{"formula": "S2Se2Te2W3", "sg": "Imm2, orthorhombic", "xc": "rev-vdW-DF2", "formation energy referenced to the P-6m2 phases of W3S2Se4 and W3S2Te4 [meV per atom]": -1.148}